Computed values

## ZrHfGeSiO₈ [Pmmm]
r2SCAN meta-GGA results
remark: doubtful: the cell and its end members may not have kept one structure
enthalpy of mixing ΔH_mix from the Pmmm end members ZrGe₂SiO₈ and ZrHf₂SiO₈: 35.35 meV/atom